We ran r2SCAN+rVV10 on C2 Fe1 N2 S1 Se1 (Cm) (remark: not the ground state) and found that its mean bond length between the Fe site and its 2 nearest neighbours is 1.995 Å.